First-principles data

At the HSE06 on r²SCAN geometries level, an O atom (bonded to 3 In and 2 Ga; to 3 In and 1 Ga without the defect; 2.82 Å from the defect) at an O vacancy (charge +2; the missing O was bonded to 3 In and 1 Ga; nearest metals In at 2.2 Å, In at 2.3 Å, Ga at 2.3 Å, In at 2.7 Å and In at 3.4 Å) in InGaZnO4 quenched into the amorphous state at 270 K ps⁻¹ (remark: such values missed their lab check; a learned potential made the glass; the structure isn't a minimum in HSE06) shows a quadrupole coupling C_Q of ¹⁷O of 3.16 MHz.